DFT results

According to r2SCAN meta-GGA, SrMoO4 in C2/m has a heat of formation of -2.7 eV/atom. When SrMoO4 (I41/a) is measured, the formation enthalpy is -370 kcal/mol (298 K).
According to r2SCAN meta-GGA, Ba3PdTe2O9 in P-3m1 has a heat of formation of -1.9 eV/atom.
According to r2SCAN meta-GGA, Pr6Fe13Au in I4/mcm has a heat of formation of -0.1 eV/atom.
According to r2SCAN meta-GGA, Ca2In6Sn in P-3m1 has a heat of formation of -0.3 eV/atom.
At the r2SCAN+rVV10 level, PbLu2Te4 in P2/m shows a heat of formation of -1.2 eV/atom.
According to r2SCAN meta-GGA, Ca2AgAuP2 in P-6m2 has a heat of formation of -0.9 eV/atom.
According to r2SCAN meta-GGA, YCu6Al5 in Fddd has a heat of formation of -0.4 eV/atom.
According to r2SCAN meta-GGA, RbPbO2 in P-1 has a heat of formation of -1.3 eV/atom.
According to r2SCAN meta-GGA, La2AuZn7 in P-4m2 has a heat of formation of -0.4 eV/atom.
According to r2SCAN meta-GGA, Pt2GaSn in P-6m2 has a heat of formation of -0.6 eV/atom.
At the r2SCAN+U level, RaNi2(AsO4)2 in R-3 shows a heat of formation of -1.8 eV/atom.
According to r2SCAN meta-GGA, RbKSi2O5 in P21/c has a heat of formation of -2.7 eV/atom.
According to r2SCAN meta-GGA, ErCuAs2 in P4/nmm has a heat of formation of -0.9 eV/atom.
At the r2SCAN+U+rVV10 level, Rb3SrCr2Cl9 in P-3m1 shows a heat of formation of -2.0 eV/atom.
According to r2SCAN+rVV10, orthorhombic Tl3PbBr5 has a heat of formation of -1.0 eV/atom.
At the r2SCAN meta-GGA level, UNpMnFe in F-43m shows a heat of formation of -0.1 eV/atom.
At the r2SCAN meta-GGA level, Tl3Cu2CdF9 in P-3m1 shows a heat of formation of -2.0 eV/atom.
According to r2SCAN meta-GGA, Ti3Co in I-42m has a heat of formation of -0.1 eV/atom.
According to r2SCAN+U, NaLiUBr6 in P-31c has a heat of formation of -1.7 eV/atom.
At the r2SCAN meta-GGA level, Hf4Rh3Zn in I4/mmm shows a heat of formation of -0.7 eV/atom.
At the r2SCAN meta-GGA level, Ag6Au5Zn in C2/m shows a heat of formation of -0.1 eV/atom.
At the r2SCAN meta-GGA level, Sc2TaNbGe2 in P-4m2 shows a heat of formation of -0.7 eV/atom.
According to r2SCAN meta-GGA, Gd5Pt2In4 in Pbam has a heat of formation of -0.9 eV/atom.
At the r2SCAN+U level, La3CuCo2O9 in P-3c1 shows a heat of formation of -2.5 eV/atom.